With DFT (r2SCAN), we obtain for Sr3Ca3Pt3Ag2Au [C2] (ε_biax = -1.2% in the (100) plane) a lattice parameter a of 10.04 Å, a b lattice parameter of 11.06 Å, a unit-cell parameter c of 6.064 Å, a mass per unit volume of 7.388 g/cc, an avg. NN distance rNN of 2.939 Å and a shortest Ag–neighbor distance in the first coordination shell of 2.783 Å.